compound; symmetry; system; theory; remark; result
ordered Mg0.5Cd0.5S0.5Se0.5; #123; (110) surface, slab thickness = 10.9 Å; HSE; -; calculated direct band gap 1.795 eV
WCl4 (tungsten tetrachloride); #12; neutral V(W) center, Cl-rich limit, 40-atom supercell; r²SCAN+rVV10; -; formation energy E_f -1.17 eV
Al3Co3Ta2; #115; Ga(Co) center (next to 4 Al, 4 Co and 4 Ta), 1/12 substitution; r²SCAN; doubtful: it includes the strain energy of another functional's geometry; substitutional energy -0.83 eV
SnCu3Pt4; #139; neutral V(Cu) center (next to 4 Cu and 8 Pt), 32-atom host supercell; optB88-vdW; -; D(E) averaged from about 0.4 eV below to about 0.4 eV above EF 0.399 states/eV per atom
ScZn2Ga; P4/mmm; -; MACE-MPA-0 (machine-learned potential); -; "VRH shear modulus G 51.14 GPa; E_Hill 128.5 GPa; elastic modulus C11 145.4 GPa; elastic modulus C12 73.06 GPa; elastic modulus C13 56.44 GPa; elastic modulus C33 130.7 GPa"
NaAgZnSnS4; I-4; -; MS-PBEl; doubtful; hole effective mass (harmonic mean over directions) 0.659 m₀
Al3Ag; #129; (110) surface, slab thickness = 8.1 Å; mBEEF; -; D(E) averaged from about 0.2 eV below to about 0.2 eV above EF 0.424 states/eV per atom
Cu5AgP; #123; neutral V(Cu) center (11-fold site), 28-atom host supercell; r²SCAN; -; "average displacement of first-nearest-neighbor atoms away from the defect site -0.011 Å; maximum atomic displacement in the host lattice 0.104 Å"
Zn6S5Se; #157; -; HSE; -; "unit-cell edge length a 6.695 Å; lattice parameter c 6.332 Å; calculated density 4.266 g/cc; average nearest-neighbour interatomic distance 2.358 Å; smallest interatomic separation 2.342 Å"
ordered Mg0.75Cd0.25S; #215; -; HSE; -; K0 59 GPa
RhPCl2; P3m1; sheet, 2 layers; optB86b-vdW; doubtful; E_vac − E_CBM 5.81 eV
rock salt zinc oxide; #225; neutral V(O) center, Zn-rich limit, 32-atom supercell; optB88-vdW; doubtful: it includes the strain energy of another functional's geometry; formation energy E_f 1.38 eV
Y2Pt2Bi; P4/mbm; Hf substituting for Y, 1 in 12; GGA-PBEsol; doubtful; D(E) averaged from about 0.4 eV below to about 0.4 eV above EF 0.421 states/eV per atom
Fe4Mo; #87; -; GGA-PBEsol; -; net magnetization 1.63 Bohr magnetons per atom
Rh5Ti; #65; Zr(Ti) center, 1/6 substitution; r²SCAN; -; "unit-cell edge length a 3.814 Å; unit cell dimension b 11.54 Å; lattice parameter c 3.826 Å; doped-site bond distance d_avg, averaged over the 12 nearest neighbours 2.747 Å; relative change in volume per atom 1.049 %"
LuGdO3; #62; (001) surface, slab thickness = 5.6 Å; HSE; -; E_vac − E_CBM 2.18 eV
alpha-ThSi2-type calcium disilicide; -; -; r²SCAN; -; D(E) averaged from about 0.4 eV below to about 0.4 eV above EF 0.262 states/eV per atom
RhFeSrAs2; #119; (100) surface, slab thickness = 6.0 Å; GGA-PBEsol; -; work function φ 3.92 eV
YInO3; P63cm; Sb substituting for In, 1 in 6; MACE-MPA-0 (machine-learned potential); -; substitutional energy 1.34 eV
LiCrP2O7 (lithium chromium pyrophosphate); #4; As(O) center (site 1 of 7), 1/28 substitution; DSH; doubtful; "calculated largest Eg near the Fermi energy 4.040 eV; calculated energy gap between occupied and unoccupied states 4.040 eV; total spin moment per cell 11 Bohr magnetons; largest on-site spin moment 3.133 Bohr magnetons"
O1-NiO2; P-3m1; Cd substituting for Ni, 16.7% Cd; DFT-LDA; -; "total spin moment per cell 2 Bohr magnetons; largest on-site spin moment 0.276 Bohr magnetons"
In3As2Sb; #164; neutral As(In) center (next to 6 As), 24-atom host supercell; MS-PBEl; -; D(E) averaged from about 0.4 eV below to about 0.4 eV above EF 0.436 states/eV per atom
H3OBr; #160; -; HSE06+D3; -; electron effective mass 0.38 m₀
trirutile magnesium tantalate; -; Sb(Ta) center, 1/8 substitution; r²SCAN; doubtful; substitutional energy 5.42 eV